| Compound | Symmetry | Case | Functional | Remark | Surface formation energy [J m-2] |
|---|---|---|---|---|---|
| (3 1 1) InPd3 surface | Pm-3m | 6.0 Å film | DFT-HSE06 | doubtful: it includes the strain energy of another functional's geometry | 1.4 |